{"compound": "SmTe2", "space_group": "P4/nmm", "system": "holes", "method": "r²SCAN with spin–orbit coupling", "remark": "The undoped crystal's own electrons and holes change the coefficient by 10 μV/K or more up to 10²⁰ per cm³ at 300 K, up to 10²¹ at 600 K and up to 10²¹ at 900 K, and the second set's often at heavier doping and lower temperature too. Those values hang on the overlap, and on giving electrons and holes the same relaxation time. r2SCAN can close a real gap", "S at carrier concentration 1e+18 cm⁻³ and T = 300 K [uV/K]": 1, "S at carrier concentration 1e+19 cm⁻³ and T = 300 K [uV/K]": 1, "S at carrier concentration 1e+20 cm⁻³ and T = 300 K [uV/K]": 1, "S at carrier concentration 1e+21 cm⁻³ and T = 300 K [uV/K]": 1}
{"compound": "BaAg2SiTe3S", "space_group": "No. 8", "system": "p-type conduction", "method": "HSE06 with spin–orbit coupling", "peak relaxation-time-normalized power factor at 300 K [×10¹⁰ W/(m K² s)]": 4.6, "peak relaxation-time-normalized power factor at 600 K [×10¹⁰ W/(m K² s)]": 14, "peak relaxation-time-normalized power factor at 900 K [×10¹⁰ W/(m K² s)]": 23}